{"formula": "Mo (110), bare", "case": "reaction [C4H9O3P]H* + HfCl4 → [C4H9O3P]HfCl3* + HCl at a full inhibitor layer of butylphosphonic acid (bound by BuPO3H2 → PC4H10O3* + ½ H2; 5.9 per nm²), less one molecule per cell,, 1.54 nm² of surface per supercell", "xc": "r²SCAN+rVV10", "remark": "not checked against measurements; the reference layer relaxed to a lower form", "overall reaction energy, separated reactants to separated products [eV]": 1.72}